According to r2SCAN+rVV10, polar o-ZrO2 with 6.25% of the cations replaced by Al and 1.56% of the O sites left vacant as compensation ((001) film, +2% biaxial strain, one Zr30Al2O63 SQS) (remark: not checked against measurements; the polar phase is strongly distorted) has a lattice constant a of 5.362 Å, a lattice constant b of 5.145 Å and a lattice constant c of 5.012 Å.

At the LAK on r2SCAN geometries level, an O atom (bonded to 3 In and 1 Zn; 2.72 Å from the defect) at an O vacancy holding two H (charge +2; as one H on metal and a hydroxyl; the missing O was bonded to 3 In and 1 Ga; nearest metals In at 2.1 Å, In at 2.2 Å, Ga at 2.3 Å, In at 2.4 Å and Ga at 3.4 Å) in amorphous InGaZnO4 (a-InGaZnO4) (remark: such values missed their lab check; a learned potential made the glass) shows a quadrupole coupling C_Q of ¹⁷O of 4.32 MHz.

At the r2SCAN level, an O atom (of a hydroxyl; neighbours Ga at 1.86 Å (which has 4 O), In at 2.19 Å (6 O); H at 0.992 Å; 0.99 Å from the defect) at an O vacancy holding two H (charge +2; as one H on metal and a hydroxyl; the missing O was bonded to 1 In and 2 Ga; nearest metals Ga at 1.7 Å, Ga at 2.2 Å, In at 2.4 Å, In at 3.2 Å and Ga at 3.4 Å) in amorphous In-Ga mixed oxide with a molar In-to-Ga ratio of 3:1 (remark: not checked against measurements; a learned potential made the glass; includes a lasting rearrangement of the glass; without the cell's charged background, about 0.2 eV higher per unit of positive charge; with the core hole its sign may differ) shows an initial-state O 1s binding-energy shift (relative to its element's mean in the defect-free film) of 0.93 eV and an initial-state O 1s binding-energy shift (relative to the same atom without the defect) of 0.52 eV.

According to ωB97X-D3(BJ), IrCl(CO)3 + AlH(CH3)2 → IrH(CO)3 + Al(CH3)2Cl (gas-phase ligand exchange) has a Ir-H distance (new bond in the first product) of 1.65 Å, a Ir-H Mayer bond order (new bond in the first product) of 0.78, a Hirshfeld charge on the Ir in the first product of -0.10 e, a Al-Cl distance (new bond in the second product) of 2.11 Å, a Al-Cl Mayer bond order (new bond in the second product) of 1.14 and a Hirshfeld charge on the Al in the second product of 0.58 e.

At the PBEsol level, Si-doped, O-deficient polar orthorhombic Pca2_1 ZrO2 with Si on 6.25% of cation sites and uncompensated vacancies on 3.12% of O sites (zero external stress, random alloy modelled by one Zr30Si2O62 SQS) (remark: not checked against measurements) shows a calculated band gap (counting any defect levels) of 1.06 eV.

At the PBEsol level, oxygen atoms inserted at random interstitial positions in Ni2Si (space group Pnma) (concentration of 12.0 per 100 host sites) (remark: a cell changed shape, which a film might not allow; not fully relaxed) shows a root-mean-square displacement of the atoms from their lattice sites of 0.28 Å, a largest principal strain against the perfect crystal at equal volume (in any cell, uncertain by up to 2 points) of 5.3 %, a mean number of Si neighbors of an interstitial of 2 and a mean number of Ni neighbors of an interstitial of 2.3.

At the transition-state theory on r2SCAN+rVV10 level, the reaction Al-O + H2 → Al-H + H-O of one molecule with one Al-O bond in non-crystalline Al2O3 (attack on Al bonded to 5 O, cleaving one typical 1.83 Å bond to O that links 3 Al, at 98° and 107° to that bond) (remark: not checked against measurements; a learned potential made the glass; the search is unsure in glasses with a metal; includes the molecule's move from another atom, where it may react more easily; no tunnelling or back reaction) shows a log10 of the rate constant in s⁻¹ (once the molecule is beside the bond, 400 °C) of 2.4 and a log10 of the rate constant in s⁻¹ (once the molecule is beside the bond, 900 °C) of 7.0.

According to vdW-DF2, Mo(CO)6(ads) on clean Mo(110) (associative (non-dissociative) adsorption at 0.89 nm⁻²) (remark: partly dissociated, with a bond stretched by over 18%) has a shortest bond from adsorbate Mo to surface Mo of 2.80 Å.

At the HSE06 level, a Si dangling bond (backed by two Ge and one O) with added H near the interface of HfO2/SiO2 on Si0.75Ge0.25(001) strained to Si (lower Si0.75Ge0.25 (001) face against SiO2, interface 4, 0.4 Å into Si0.75Ge0.25) (remark: one site in one model; a lower structure may be missing; this method missed its lab check) shows a passivation reaction energy (negative if exothermic) exchanging atoms with H2 molecules (Fermi level at mid-gap of Si0.75Ge0.25) of -1.38 eV.

At the ωB97M-V//ωB97X-D3(BJ) level, gaseous SH(NMe2) (name: (dimethylamido)hydridosulfur) (remark: not checked against measurements) shows a vertical ionization energy of 9.10 eV, an adiabatic ionization energy of 7.78 eV, an adiabatic electron affinity (the anion is in loosely held pieces) of 0.12 eV and an anion vertical detachment energy (the anion is in loosely held pieces) of 2.71 eV.

At the rev-vdW-DF2 level, the surface reaction SiH4(ads) + F(ads) → SiH3(ads) + HF(ads) on Si-terminated IrSi(011) (lattice parameters b < a < c) (remark: this method missed its lab check) shows an activation barrier from the separately adsorbed reactants of 1.72 eV.

According to ωB97M-V without VV10//ωB97X-D3(BJ), gaseous In(SiMe3)Cl2 (name: dichloro(trimethylsilyl)indium) (remark: not checked against measurements) has a mean static electronic polarizability of 19.9 Å³.

According to r2SCAN+rVV10, one CO2 molecule in Si22C22O33H66 supercell representing low-k OSG (SiCOH) with one terminal methyl per Si (at rest in the lowest-energy site of one cell, centered 2.34 Å from the nearest atom of the pristine glass, shortest contact O–H 2.45 Å) (remark: the glass is a bond-switching model) has a harmonic wavenumber of the guest with the glass held still (7th highest mode) of 90 cm-1, a harmonic wavenumber of the guest with the glass held still (8th highest mode) of 70 cm-1 and a harmonic wavenumber of the guest with the glass held still (9th highest mode) of 40 cm-1.

According to r2SCAN on HSE06 geometries, substitutional manganese on the hafnium site in monoclinic HfO2 (space group P21/c) (charge -2, spin 5/2, about C1 symmetry, nucleus: Mn with 7 O at 2.09 to 2.44 Å, part of the defect and with the most spin) (remark: not checked against measurements) has a quadrupole coupling eQVzz/h of ⁵⁵Mn of 17.2 MHz.

According to ωB97M-V//r2SCAN+rVV10, the reaction Mg(C5H5)2(g) → MgC5H5* + C5H5* (dissociative adsorption; MgC5H5 goes to the As atom and C5H5 to the Ga atom) at two bonded surface atoms (bare Ga and bare As) on bare GaAs(110) surface (1.35 nm² slab cell) (remark: r2SCAN+rVV10 missed its lab check on barriers; the saddle covers only part of the step) has an activation barrier (from the adsorbed state) of 0.64 eV, a transition-state energy (relative to the separated reactants) of -0.25 eV, a reverse barrier of 0.52 eV and an overall barrier (largest rise from any state to a later one) of 0.64 eV.

At the HSE06 on r2SCAN+rVV10 geometries level, a free-standing (110) film of 3 cation layers cut from zinc blende (F-43m) GaN (Miller indices referred to a 4.5 × 4.5 × 4.5 Å cell, clean surface) (remark: not checked against measurements; the k-mesh can miss a band edge) shows an electron affinity (from the bulk band edge, mean of both faces) of 3.39 eV.

At the harmonic transition-state theory on rev-vdW-DF2 level, the reaction CH3C(O)CHC(CH2)O* + O* → CH2C(O)CHC(CH2)O* + OH* on the Co(0001) surface (remark: this method missed its lab check on barriers; the barrier may be too low, as DFT didn't follow the whole path) shows a log10 of the forward rate constant in s⁻¹ (200 °C, per site at unit coverages) of 2.9, a log10 of the forward rate constant in s⁻¹ (300 °C, per site at unit coverages) of 4.6, a log10 of the forward rate constant in s⁻¹ (400 °C, per site at unit coverages) of 5.8 and a log10 of the backward rate constant in s⁻¹ (300 °C, per site at unit coverages) of 6.1.

At the r2SCAN level, a Si dangling bond (backed by two O and one Si) with added OH near the interface of SiO2 on Si0.75Ge0.25(110) strained to Si (1.4 Å into the a-SiO2 from interface 1) (remark: one site in one model; the site was built around H, so may be tight; a lower structure may be missing; not checked against measurements) shows a passivation reaction energy (negative if exothermic) exchanging atoms with O2 molecules and H2 molecules (Fermi level at mid-gap of Si0.75Ge0.25) of -5.05 eV and a passivation reaction energy (negative if exothermic) from H2O, releasing 1/2 H2 (Fermi level at mid-gap of Si0.75Ge0.25) of -2.57 eV.

At the r2SCAN+rVV10 level, zinc blende Al0.75Sc0.25N with Ca on 12.5% of the cation sites and compensating vacancies on 4.17% of the N sites (stress-free, one quasi-random Al30Sc12Ca6N46 cell) shows an effective coordination number of N of 3.5 and a mean bond length of N of 1.947 Å.

At the LC-ωPBE-D3(BJ)/SMD//B3LYP-D4 level, the aqueous cleavage of the Si-Si bond of SiH3-SiH3 (a cluster model of silicon) by two HF (3 extra explicit H2O, [preassociated etchant] = 1 M, direct route, no adduct) (remark: this method missed its lab check; the change with temperature is unreliable) shows a log10 of the Eyring rate per bond in s⁻¹ (80 °C, 1 mol/L of preassociated etchant) of -8.0.

At the RPBE level, a normal As–As bond in the vicinity of the In0.5Ga0.5As(001)/Al2O3 interface (In0.5Ga0.5As with As termination) (1.2 Å into the In0.5Ga0.5As from interface 2, the lower As-terminated (001) face of In0.5Ga0.5As against Al2O3, total charge 0, reaction: As-As + H2O → As-OH + H-As) (remark: one path at one site in one model; an end point may not be fully relaxed; a doubtful saddle; no saddle lies above both ends; more than one step, with one saddle converged; the path dips below its start; not checked against measurements) shows a forward barrier of 0.46 eV.

At the r2SCAN + Boltzmann transport with a constant relaxation time level, CaHgSn (space group P63mc) (cell and coordinates from the r²SCAN meta-GGA) (remark: this method missed its lab check on Hall coefficients for a constant mean free path; a component's sign depends on the scattering that is assumed; so anisotropic that a polycrystal's value can lie far from the mean) shows an ordinary weak-field Hall coefficient at 295 K (negative if electron-like) (field along a) of 17.2 ×10⁻¹⁰ m³/C, an ordinary weak-field Hall coefficient at 295 K (negative if electron-like) (field along c) of -36.9 ×10⁻¹⁰ m³/C and an ordinary weak-field Hall coefficient at 295 K (negative if electron-like) (averaged over directions) of -0.793 ×10⁻¹⁰ m³/C.

At the harmonic transition-state theory on RPBE//rev-vdW-DF2 level, CH3C(O)CH2O* dissociation to CH2C(O)CH2O* + H* at the (111) surface of copper shows a log10 of the forward rate constant in s⁻¹ (200 °C) of -2.6, a log10 of the forward rate constant in s⁻¹ (300 °C) of 0.0, a log10 of the forward rate constant in s⁻¹ (400 °C) of 1.7 and a log10 of the backward rate constant in s⁻¹ (300 °C, per site at unit coverages) of 8.7.

At the PBEsol level, B-substituted wurtzite GaN (8.33% cation-site substitution) ((0001) film, +2% biaxial strain, one Ga44B4N48 SQS) (remark: not checked against measurements) shows a lattice constant a of 3.192 Å and a lattice constant c of 5.053 Å.

At the LC-ωPBE-D3(BJ)/SMD//B3LYP-D4 with no outer waters level, the displacement of H2O from neutral [TiF4(H2O)2] by F⁻ in water to give the [TiF5(H2O)]⁻ anion (remark: the same calculation in ωB97M-V/SMD missed its lab check; the method's mean absolute error on like measurements is 8.8 log units) shows a log10 of the binding constant at 25 °C of 18.3.

At the transition-state theory on optB88-vdW//r2SCAN+rVV10 level, the reaction CHO2* + H2O → HCOOH + OH* at a full inhibitor layer of HCOOH (bound by HCOOH → CHO2* + ½ H2; 7.6 per nm²) on bare Ru(0001) (1.57 nm² cell, gas at 10 Pa) (remark: r2SCAN+rVV10 missed its lab check on layers' densities and losses; other bonds change too) shows a log10 of the net rate per site in s⁻¹, ignoring competing reactions (150 °C) of -11.7, a log10 of the net rate per site in s⁻¹, ignoring competing reactions (250 °C) of -9.5, a log10 of the net rate per site in s⁻¹, ignoring competing reactions (350 °C) of -7.9 and a log10 of the net rate per site in s⁻¹, ignoring competing reactions (450 °C) of -6.7.

According to PBE0-D3(BJ)//ωB97X-D3(BJ), the gas-phase ion-pair formation e⁻ + WHCl5 → WHCl4⁺ + Cl⁻ + e⁻ (remark: not checked against measurements) has a thermochemical threshold energy at 0 K of 6.85 eV.

According to DD-PBE0 + transition-state theory with r2SCAN prefactors, H_i in a-In-Ga-Zn-O (In:Ga:Zn = 2:1:1) (mean over samples) (remark: a learned potential made the glass; the activation energy is too high, to judge by measurements) has an activation energy of the defect's diffusivity (charge +1, 100 to 400 °C) of 1.29 eV.

According to r2SCAN+rVV10, tBuNH2 adsorbed on β-Si3N4(0001) with 6.0 NH2 and 6.0 NH per nm² (coverage 0.67 per nm², intact) has a deformation energy of the surface of 0.24 eV, a deformation energy of the adsorbate of 0.01 eV, an interaction energy of the deformed adsorbate and surface of -0.76 eV and a nonlocal dispersion term of the adsorption energy of -0.30 eV.

According to HSE06 ΔSCF on r2SCAN geometries, a Zn atom (neighbours O at 1.85, 1.88 and 1.93 Å; nearest metal Zn at 2.81 Å; 2.71 Å from the defect) at interstitial H (charge +1; as a hydroxyl; nearest metals Ga at 2.4 Å, Zn at 2.6 Å, Zn at 2.7 Å, Zn at 2.8 Å and Ga at 3.2 Å) in amorphous In-Ga-Zn oxide (In:Ga:Zn = 1:3:6) (remark: not checked against measurements; a learned potential made the glass; without the cell's charged background, about 0.2 eV higher per unit of positive charge) has a core-level Zn 2p binding-energy shift (relative to its element's mean in the defect-free film) of 0.47 eV.

According to transition-state theory on rev-vdW-DF2//r2SCAN+rVV10, the reaction N-H* + Hf(OiPr)4 → N-Hf(OiPr)3* + iPrOH (Hf(OiPr)4 = tetraisopropoxohafnium) on AlN(0001) with a mixed 3:1 NH2:NH3 termination, one group on every top Al atom (1.00 nm² supercell, gas pressure 10 Pa) (remark: this method missed its lab check on sticking probabilities; a lower path may exist; crowded by its periodic images; the polar slab has an unscreened field) has a log10 of the net rate per site in s⁻¹, ignoring competing reactions (150 °C) of -4.5, a log10 of the net rate per site in s⁻¹, ignoring competing reactions (250 °C) of -4.8, a log10 of the net rate per site in s⁻¹, ignoring competing reactions (350 °C) of -4.9 and a log10 of the net rate per site in s⁻¹, ignoring competing reactions (450 °C) of -5.0.

At the transition-state theory on RPBE with PBEsol's prefactor level, an isolated Rh adatom at an Co-alloyed A-type step edge on Rh(111) (Co in alternate edge sites) (remark: the same calculation in r2SCAN+rVV10 missed its lab check on barriers; the added element's arrangement is assumed) shows a rate per path of hopping on the terrace (25 °C) of 1.8e+09 s⁻¹, a rate per path of hopping on the terrace (100 °C) of 7.5e+09 s⁻¹, a rate per path of hopping on the terrace (250 °C) of 3.9e+10 s⁻¹ and a rate per path of hopping on the terrace (400 °C) of 9.7e+10 s⁻¹.